r2SCAN+rVV10 gives Tl2ReCl5F (I4mm) an electric field gradient (EFG) V_zz at thallium nuclei of 3.97 ×10²¹ V/m², a (V_xx − V_yy)/V_zz at the Tl site of 0.07, an electric field gradient (EFG) V_zz at rhenium nuclei of -11.0 ×10²¹ V/m², a (V_xx − V_yy)/V_zz at the Re site of 0.01, a Re NQCC (absolute value) of 516 MHz and a max. NQR freq. (Re) of 155 MHz.